DFT results

[DD-r2SCAN] argutite (germanium oxide), technetium substitutional on germanium, most stable geometry for each charge state (remark: not checked against measurements): Ω_rel at q = 0 = 5.9 Å^3
[r2SCAN] gallium(III) nitride, iron substitutional on gallium neighboring a tin substitutional on gallium, most stable geometry for each charge state (remark: not checked against measurements): Ω_rel at q = 0 = 9.5 Å^3, strain derivative of the formation energy in charge state 0 under tensile biaxial strain in the (001) plane = -192 meV/%, dE_f/dε for uniaxial stress ∥ [100] (ε > 0 in tension, q = 0, min. over orientations) = -70 meV/%, strain derivative of the defect formation energy for uniaxial stress along [100] (tensile strain positive), charge state 0, maximum over defect orientations = -63 meV/%
[HSEsol] θ-Al2O3 (C2/m), Mg on Al's site next to Mg on Al's site, in its lowest form at each charge (remark: the pair may not be bound; not checked against measurements): relaxation volume (charge state -1, electron reservoir at the VBM) = 11.2 Å^3, ΔV_rel (q = -1, EF = EC) = 4.0 Å^3
[r2SCAN] tantalum hemicarbide (P3̄m1, trigonal), fluorine trapped by the carbon vacancy, nearest neighbors of F: 6 Ta (remark: rough, from a coarse k-mesh): V_rel = 2.3 Å^3
[HSE06] CuAu-I ordered In₀.₅Ga₀.₅As, cadmium substitutional on gallium, ordered alloy, ground-state structure in each charge state (remark: not checked against measurements): relaxation volume (charge state -1, electron reservoir at the VBM) = 10.1 Å^3, ΔV_rel (q = -1, EF = EC) = -6.5 Å^3, strain derivative of the defect formation energy, dE_f/dε, for biaxial tension in the (001) plane, q = -1, EF at the VBM = -21 meV/%, slope of defect formation energy vs. tensile strain, uniaxial stress loading along tetragonal [100], charge -1, Fermi level at VBM = -10 meV/%
[DD-r2SCAN] baddeleyite-type hafnium dioxide, magnesium substitutional on hafnium neighboring a titanium substitutional on hafnium, most stable geometry for each charge state (remark: not checked against measurements): relaxation volume (charge state -2, electron reservoir at the VBM) = -1.3 Å^3, ΔV_rel (q = -2, EF = EC) = -3.8 Å^3, strain derivative of the defect formation energy, dE_f/dε, for biaxial tension in the (001) plane, q = -2, EF at the VBM = 66 meV/%, strain derivative of the defect formation energy under uniaxial tension along [100], charge state -2, Fermi level at the VBM = -70 meV/%
[DD-r2SCAN] beta-silicon nitride, aluminum substitutional on silicon neighboring an aluminum substitutional on silicon, most stable geometry for each charge state (remark: the pair may not be bound; not checked against measurements): relaxation volume (charge state -2, electron reservoir at the VBM) = 9.5 Å^3, ΔV_rel (q = -2, EF = EC) = 5.0 Å^3, strain derivative of the defect formation energy, dE_f/dε, for biaxial tension in the (001) plane, q = -2, EF at the VBM = -199 meV/%, strain derivative of the defect formation energy for uniaxial stress along [100] (tensile strain positive), charge state -2, EF at the VBM, minimum over defect orientations = -74 meV/%, formation energy change per unit tensile strain under [100] uniaxial stress, highest value over orientations, q = -2, EF at the valence band maximum = -43 meV/%
[r2SCAN] platinum (Fm3̄m, cubic), diffusion of interstitial iodine, via kick-out of Pt by I, at the highest saddle point of the 3D diffusion path, I coordinated by 6 Pt, host Pt displaced from its lattice sites (remark: run without spin, though r2SCAN would give the crystal moments; rough, from a coarse k-mesh): V_rel = 40.6 Å^3
[r2SCAN] aluminum nitride, silicon substitutional on aluminum neighboring a titanium substitutional on aluminum, most stable geometry for each charge state (remark: not checked against measurements): Ω_rel at q = 0 = 3.1 Å^3, strain derivative of the formation energy in charge state 0 under tensile biaxial strain in the (001) plane = -138 meV/%, dE_f/dε for uniaxial stress ∥ [100] (ε > 0 in tension, q = 0, min. over orientations) = -70 meV/%, strain derivative of the defect formation energy for uniaxial stress along [100] (tensile strain positive), charge state 0, maximum over defect orientations = -36 meV/%
[HSE06] hexagonal lanthanum(III) oxide (P3̄m1, trigonal), fluorine substitutional on oxygen neighboring an oxygen vacancy defect, most stable geometry for each charge state (remark: not checked against measurements): relaxation volume (charge state -1, electron reservoir at the VBM) = 7.0 Å^3, ΔV_rel (q = -1, EF = EC) = 6.2 Å^3
[HSE06] anatase TiO2 (I41/amd), interstitial He, in the lowest form on its migration path (remark: not checked against measurements): Ω_rel at q = 0 = 2.4 Å^3
[r2SCAN] lithium aluminide (Fd3̄m, cubic), defect formed when O substituted on the Li site rearranges (remark: a host atom left its site as it relaxed): Ω_rel (supercell size: 256 sites) = 5.4 Å^3, minimum interatomic distance between the defect atom and Al = 1.80 Å, relaxation displacement of the O defect atom away from the site where it began = 2.31 Å
[DD-r2SCAN] hafnon (hafnium orthosilicate), aluminum substitutional on silicon neighboring a hydrogen interstitial defect, most stable geometry for each charge state (remark: not checked against measurements): Ω_rel at q = 0 = 5.5 Å^3, strain derivative of the formation energy in charge state 0 under tensile biaxial strain in the (001) plane = -70 meV/%, dE_f/dε for uniaxial stress ∥ [100] (ε > 0 in tension, q = 0, min. over orientations) = -64 meV/%, strain derivative of the defect formation energy for uniaxial stress along [100] (tensile strain positive), charge state 0, maximum over defect orientations = -2 meV/%
[r2SCAN] cubic yttrium(III) oxide (Ia3̄, cubic), germanium substitutional on yttrium neighboring a silicon substitutional on yttrium, most stable geometry for each charge state (remark: not checked against measurements): relaxation volume (charge state +2, electron reservoir at the VBM) = -23.1 Å^3, ΔV_rel (q = +2, EF = EC) = -14.4 Å^3, min. slope of formation energy vs. (001) biaxial tensile strain across orientational variants of the defect, q = +2, EF = VBM = 104 meV/%, largest (most positive) strain derivative of the formation energy among defect orientations, (001) biaxial tension, charge state +2, Fermi level at the valence band maximum = 300 meV/%, strain derivative of the defect formation energy for uniaxial stress along [110] (tensile strain positive), charge state +2, EF at the VBM, minimum over defect orientations = -14 meV/%, formation energy change per unit tensile strain under [110] uniaxial stress, highest value over orientations, q = +2, EF at the valence band maximum = 136 meV/%
[HSE06] zinc-blende GaAs (F-43m), Au on Ga's site, in its lowest form at each charge (remark: the spin is unsure): Ω_rel at q = 0 = 4.0 Å^3, lower bound over defect orientations of the formation energy change per unit tensile biaxial strain in the (001) plane, defect charge 0 = -56 meV/%, maximum dE_f/dε over defect orientations for biaxial tensile strain in the (001) plane, charge state 0 = -3 meV/%, dE_f/dε for uniaxial stress ∥ [110] (ε > 0 in tension, q = 0, min. over orientations) = -65 meV/%, strain derivative of the defect formation energy for uniaxial stress along [110] (tensile strain positive), charge state 0, maximum over defect orientations = 10 meV/%
[DD-r2SCAN] HfZrO4 (Pc), Mg on Hf's site next to Sr on Hf's site, an ordered alloy, in its lowest form at each charge (remark: not checked against measurements): Ω_rel at q = 0 = 11.8 Å^3, strain derivative of the formation energy in charge state 0 under tensile biaxial strain in the (001) plane = -71 meV/%, ∂E_form/∂ε for [100] uniaxial loading with free lateral relaxation, tensile strain positive, charge 0 = -8 meV/%
[PBEsol] rutile stannic oxide (P4₂/mnm, tetragonal), nitrogen interstitial defect, in the lowest-energy configuration along its migration path (remark: not checked against measurements): relaxation volume (charge state +3, electron reservoir at the VBM) = 10.2 Å^3, ΔV_rel (q = +3, EF = EC) = 36.0 Å^3
[r2SCAN] vanadium disilicide (P6₂22, hexagonal), diffusion of interstitial carbon, C adjacent to 2 Si and 2 V at the highest saddle for diffusion parallel to the (001) plane (remark: rough, from a coarse k-mesh): V_rel = 12.1 Å^3
[DD-r2SCAN] 4H-silicon carbide, boron substitutional on carbon neighboring a scandium substitutional on silicon, most stable geometry for each charge state (remark: not checked against measurements): Ω_rel at q = 0 = 11.7 Å^3, strain derivative of the formation energy in charge state 0 under tensile biaxial strain in the (001) plane = -304 meV/%, dE_f/dε for uniaxial stress ∥ [100] (ε > 0 in tension, q = 0, min. over orientations) = -183 meV/%, strain derivative of the defect formation energy for uniaxial stress along [100] (tensile strain positive), charge state 0, maximum over defect orientations = -90 meV/%
[RPBE] niobium metal, substitutional tantalum (remark: the same calculation in PBEsol missed its lab check): V_rel = 0.2 Å^3, slope of the defect formation energy versus biaxial strain in the (110) plane (tensile positive) = -1 meV/%, strain derivative of the defect formation energy under uniaxial tension along [100] = -1 meV/%
[HSE06] silicon, substitutional gallium neighboring substitutional antimony, most stable geometry for each charge state: Ω_rel at q = 0 = 14.5 Å^3, strain derivative of the formation energy in charge state 0 under tensile biaxial strain in the (001) plane = -111 meV/%, dE_f/dε for uniaxial stress ∥ [110] (ε > 0 in tension, q = 0, min. over orientations) = -54 meV/%, strain derivative of the defect formation energy for uniaxial stress along [110] (tensile strain positive), charge state 0, maximum over defect orientations = -50 meV/%
[r2SCAN] Ti₂CN (I4₁/amd, tetragonal), diffusion of interstitial boron, at the top of the highest barrier on the 3D diffusion pathway, 1 N and 1 C neighboring B (remark: rough, from a coarse k-mesh): V_rel = 10.7 Å^3
[DD-r2SCAN] monoclinic gallia, calcium substitutional on gallium neighboring a lithium substitutional on gallium, most stable geometry for each charge state (remark: not checked against measurements): Ω_rel at q = 0 = 13.2 Å^3
[DD-r2SCAN] cubic boron arsenide (F4̄3m, cubic), germanium substitutional on boron, most stable geometry for each charge state (remark: not checked against measurements): relaxation volume (charge state +1, electron reservoir at the VBM) = 16.2 Å^3, ΔV_rel (q = +1, EF = EC) = 15.1 Å^3, strain derivative of the defect formation energy, dE_f/dε, for biaxial tension in the (001) plane, q = +1, EF at the VBM = -225 meV/%, strain derivative of the defect formation energy under uniaxial tension along [110], charge state +1, Fermi level at the VBM = -111 meV/%